| compound | symmetry | system | theory | E_vac − E_F [eV] |
|---|---|---|---|---|
| FePt | I41/amd | (112) surface | DFT-r2SCAN | 5.09 |
| rhombohedral TiV2C2(01-15) surface | R-3m | - | DFT-r2SCAN | 4.43 |
| La4CuGaAs2F2 | P63/mmc | (0001) surface | DFT-r2SCAN | 1.64 |
| CaPd4Al | Cmmm | (131) surface | DFT-r2SCAN | 4.16 |
| RhSn | P213 | (110) surface | DFT-r2SCAN | 4.65 |
| ScZrCo2Si2 | P21/m | (20-1) surface | DFT-r2SCAN | 3.78 |
| trigonal BeSi4Te(11-20) surface | P3m1 | - | r²SCAN+rVV10 | 4.39 |
| tetragonal Li4SrMg4(100) surface | I4/mmm | - | DFT-r2SCAN | 2.66 |
| tetragonal RbIr4GaAl2Ge(001) surface | P4/nmm | - | r²SCAN+rVV10 | 1.95 |
| LiThCu4 | F-43m | (100) surface | DFT-r2SCAN | 3.51 |
| tetragonal La2Sn(110) surface | I4/mmm | - | r²SCAN+rVV10 | 3.26 |
| rhombohedral TiTa4N5(10-14) surface | R-3m | - | DFT-r2SCAN | 4.35 |
| tetragonal Zr3SeS(001) surface | P4/nmm | - | r²SCAN+D4 | 4.05 |
| orthorhombic Rb3CrSe4(010) surface | Pnma | - | r²SCAN+rVV10 | 3.25 |
| orthorhombic Y2Ni4Ga3(110) surface | Cmce | no spin | DFT-r2SCAN | 3.77 |
| rhombohedral Sc2TaRe3(10-11) surface | R-3m | - | DFT-r2SCAN | 3.01 |
| Eu4ZrN4 | C2/m | (001) surface | DFT-r2SCAN | 2.34 |
| Ti2Mo2SnC3 | P63/mmc | (0001) surface | DFT-r2SCAN | 4.72 |
| cubic HfRe(210) surface | Pm-3m | - | DFT-r2SCAN | 3.99 |
| Sc4NbGe3 | I4/mcm | (100) surface | DFT (LDA) | 3.86 |
| trigonal RhPt5(10-14) surface | P-3m1 | - | DFT-r2SCAN | 5.63 |
| hexagonal Ti2ZnO(10-11) surface | P63/mmc | - | DFT-r2SCAN | 3.84 |
| triclinic Ta2Mo16H3Te24(100) surface | P-1 | - | DFT-r2SCAN | 4.90 |
| TaNiP | Pnma | (210) surface, no spin | DFT-PBEsol | 4.49 |